{"formula": "WMoS₄ (tungsten molybdenum sulfide)", "sg": "P-6m2, #187", "xc": "PET-OMAD-S+D3(BJ) (machine-learned potential)", "volume per atom [Å³/atom]": 16.4}
{"formula": "Mn₂HgTe₃ (manganese mercury telluride)", "sg": "I-4m2, #119", "case": "spins ferromagnetic", "xc": "PBE", "remark": "doubtful", "average DOS within approximately ±0.4 eV of the Fermi level [states/eV per atom]": 0.301, "spin polarisation near the Fermi level [%]": -24.85}
{"formula": "alpha-Ta2C", "sg": "P-3m1", "xc": "PBEsol", "average DOS within approximately ±0.2 eV of the Fermi level [states/eV per atom]": 0.239}
{"formula": "AlBP2", "sg": "R3m", "xc": "LDA", "K_0 [GPa]": 112}
{"formula": "WSi", "sg": "P-6m2", "xc": "PET-OMat-S (machine-learned potential)", "K_0 [GPa]": 214}
{"formula": "RuFe intermetallic", "sg": "Cm, #8", "case": "-0.5% biaxial strain in the (001) plane", "xc": "PBE+rVV10L", "remark": "doubtful", "calculated band gap [eV]": 0.00}
{"formula": "EuCo9Ge4", "sg": "I4/mcm", "xc": "PBE+U", "E_f [eV per atom]": -0.20}
{"formula": "Sn₂NCl", "sg": "P-4m2, #115", "xc": "LDA", "remark": "doubtful: it includes the strain energy of another functional's geometry", "E_f [eV per atom]": -0.23}
{"formula": "zinc-blende CdSe", "sg": "F-43m, #216", "experimental value": "band gap = 1.7 eV (zincblende, 300 K)", "xc": "PBE0", "calculated smallest valence-to-conduction band gap at the same k-point [eV]": 1.911}
{"formula": "Hg₆ZnMgSeSTe₆", "sg": "R3m, #160", "case": "-1.5% biaxial strain in the (0001) plane", "xc": "PBEsol", "(0001) out-of-plane strain [%]": 1.122}
{"formula": "Heusler MnCo₂Ti", "sg": "Fm-3m, #225", "xc": "PBE", "net magnetic moment μ [Bohr magnetons per atom]": 1.24}
{"formula": "Na2SnPbI6", "sg": "P4/mmm", "case": "at 1.5 GPa", "xc": "PET-OMAD-S (machine-learned potential)", "remark": "without LO-TO splitting", "highest-frequency Γ mode without LO–TO splitting [1/cm]": 143}
{"formula": "HfMoP", "sg": "P-62m", "xc": "optB88-vdW", "DOS at E_F [states/eV per atom]": 0.389}
{"formula": "HfWN2", "sg": "P-6m2", "case": "+1.2% biaxial strain in the (0001) plane", "xc": "SevenNet-0 (machine-learned potential)", "total energy per atom referenced to zero strain [meV per atom]": 3.591, "mean in-plane stress (negative in compression) [GPa]": 4.127}
{"formula": "Sc₆BSnSi", "sg": "P-6, #174", "xc": "PBEsol", "average DOS within approximately ±0.2 eV of the Fermi level [states/eV per atom]": 1.525}
{"formula": "WMo₂ intermetallic", "sg": "P-3m1, #164", "case": "-2.4% uniaxial strain along [0001]", "xc": "PBEsol", "cell parameter a [Å]": 4.473, "lattice parameter c [Å]": 2.655, "density ρ [g/cm3]": 13.56, "mean NN distance [Å]": 2.655, "shortest W nearest-neighbour distance [Å]": 2.655, "d_max from W to its first coordination shell [Å]": 2.732}